Calculated properties

amorphous InGaZnO4 of low density (4.75 g/cm³), O atom (bonded to 1 Ga and 2 Zn at 1.83 to 2.04 Å), defect-free, quenched sample 7 / r2SCAN with semicore states (remark: such values missed their lab check; a learned potential made the glass) / ¹⁷O quadrupolar coupling constant C_Q: 4.53 MHz
amorphous InGaZnO_x (In/Ga/Zn molar ratio 5/1/6), O atom (of a hydroxyl; neighbours Zn at 1.90 Å (which has 4 O), In at 2.34 Å (4 O); H at 0.971 Å; 0.97 Å from the defect) at interstitial H (charge -1; as a hydroxyl; nearest metals Zn at 2.3 Å, Zn at 2.4 Å, In at 2.7 Å, In at 2.7 Å and In at 3.1 Å) / LAK on r2SCAN geometries (remark: such values missed their lab check; a learned potential made the glass; metals trap two of the electrons, and in HSE06 such forms are almost never as stable as charge +1; includes a lasting rearrangement of the glass; the sign means little, as η is near 1) / ¹⁷O quadrupolar coupling constant C_Q: -6.60 MHz / ηQ: 0.89
amorphous InGaZnO_x (In/Ga/Zn molar ratio 1/1/2), O atom (bonded to 2 In and 1 Zn; 2.58 Å from the defect) at an O vacancy holding two H (charge 0; as two H on metals; the missing O was bonded to 2 In and 2 Zn; nearest metals Zn at 1.8 Å, In at 2.2 Å, In at 2.4 Å, Zn at 3.0 Å and Ga at 3.4 Å) / HSE06 on r2SCAN geometries (remark: such values missed their lab check; a learned potential made the glass) / ¹⁷O quadrupolar coupling constant C_Q: 5.10 MHz
amorphous InGaZnO_x (In/Ga/Zn molar ratio 4/1/1), O atom (bonded to 3 In and 1 Zn at 2.01 to 2.34 Å), defect-free, quenched sample 3 / HSE06 on r2SCAN geometries (remark: such values missed their lab check; a learned potential made the glass) / ¹⁷O quadrupolar coupling constant C_Q: 2.88 MHz
amorphous oxide of In and Zn in the atomic ratio 1:3, O atom (bonded to 4 Zn at 1.93 to 2.04 Å), defect-free, quenched sample 2 / DFT-r2SCAN (remark: such values missed their lab check; a learned potential made the glass) / ¹⁷O quadrupolar coupling constant C_Q: -2.00 MHz / ηQ: 0.45
amorphous oxide of In and Zn in the atomic ratio 1:1, O atom (neighbours Zn at 1.98 Å (which has 4 O), In at 2.14 Å (5 O), In at 2.15 Å (5 O), In at 2.22 Å (5 O); 2.43 Å from the defect) at an O vacancy holding one H (charge +1; as H on metal; the missing O was bonded to 4 In; nearest metals In at 2.1 Å, In at 2.1 Å, In at 2.4 Å, In at 2.5 Å and In at 3.6 Å) / DFT-r2SCAN (remark: such values missed their lab check; a learned potential made the glass) / ¹⁷O quadrupolar coupling constant C_Q: 1.75 MHz / ηQ: 0.74
amorphous InGaZnO_x (In/Ga/Zn molar ratio 2/2/1), O atom (bonded to 2 In and 1 Ga; to 3 In and 1 Ga without the defect; 3.66 Å from the defect) at interstitial H (charge +1; as a hydroxyl; nearest metals In at 2.3 Å, Ga at 2.6 Å, In at 2.6 Å, In at 2.7 Å and Ga at 2.9 Å) / LAK on r2SCAN geometries (remark: such values missed their lab check; a learned potential made the glass) / ¹⁷O quadrupolar coupling constant C_Q: 3.36 MHz
amorphous InGaZnO_x (In/Ga/Zn molar ratio 1/2/1), O atom (bonded to 1 In, 1 Ga and 1 Zn at 1.79 to 2.15 Å), defect-free, quenched sample 4 / DFT-r2SCAN (remark: such values missed their lab check; a learned potential made the glass) / ¹⁷O quadrupolar coupling constant C_Q: 5.58 MHz / ηQ: 0.61